DFT results

Task: estimate the WC result for a (0001) slab of indium(III) sulfide (In2S3) (R-3c) (11.6 Å thick).
Answer: VBM depth below vacuum 6.72 eV

Q: What does HSE06@PBE give for Sr3ZrHfSnO9 (Amm2)?
A: The theoretical VBM–CBM gap is 5.72 eV.

Q: What does DFT (PBEsol) give for ordered Hf0.25Ti0.75O2 (Pm)?
A: The formation energy from the elements is -3.11 eV per atom.

Q: What does DFT (PBEsol) give for ordered Sn0.25Si0.75O2 (C2/m)?
A: The theoretical VBM–CBM gap is 3.09 eV.

Q: What does SevenNet-0 (machine-learned potential) give for a neutral Te vacancy (site 1 of 4) in hexagonal GeSb4Te7 (P-3m1) (36-atom cell, from the pure elements) (remark: doubtful: it includes the strain energy of another functional's geometry)?
A: The E_f is 0.98 eV.

Task: estimate the PBE+D3(BJ) result for a sheet of ordered Hf0.25Zr0.5Ti0.25S2 (Amm2) (2-layer slab) (remark: doubtful).
Answer: VBM depth below vacuum 6.41 eV

Q: What does MACE-MPA-0+D3(BJ) (machine-learned potential) give for a neutral Br-on-Cl antisite (site 2 of 2) in a sheet of ordered ZrNCl0.75Br0.25 (36 atoms per supercell, pure elements as reference)?
A: The E_f is 0.33 eV.

Q: What does DFT (r2SCAN) give for As substituting for Si (site 3 of 4) in SnGe2Si2 (Cm) (1 in 12)?
A: The theoretical HOMO-LUMO energy gap ΔE_HL is 0.000 eV.

Task: estimate the DFT (PBE) result for ordered Hg0.5Zn0.5S (P3m1).
Answer: electron band mass 0.08 mₑ

Task: estimate the DFT (PBEsol) result for ordered ScAl0.5Ga0.5O3 (R3) (remark: doubtful).
Answer: harmonic mean of the directional hole effective masses 1.067 mₑ

Measurements on bulk Mn3Ge (phase not stated) find a band gap of 0 eV (a metal, no gap).
Task: estimate the DFT (PBEsol) result for the (0001) surface of Mn3Ge (P63/mmc) (8.2 Å film).
Answer: theoretical VBM–CBM gap 0.00 eV

Task: estimate the DFT (PBEsol) result for a (100) slab of Li-Ba-Ga compound Li2BaGa2 (I4/mmm) (4.9 Å thick).
Answer: surface energy per unit area 0.53 J/m^2

Q: What does RPBE give for a (110) slab of magnesium manganese nitride MgMnN2 (I-42d) (4.8 Å thick) (remark: doubtful)?
A: The work function φ is 3.66 eV.

Q: What does PET-MAD-S 1.6 (machine-learned potential) give for the palladium platinum telluride PdPtTe2 (R3m)?
A: The elastic stiffness coefficient c44 is 23.91 GPa.

Task: estimate the r²SCAN+rVV10 result for the (11-20) surface of CuPt-ordered GaAlAs2 (R3m) (6.0 Å film).
Answer: theoretical VBM–CBM gap 0.58 eV

Task: estimate the DFT (LDA) result for the (11-20) surface of Al2PAs (R3m) (4.0 Å film).
Answer: VBM depth below vacuum 6.02 eV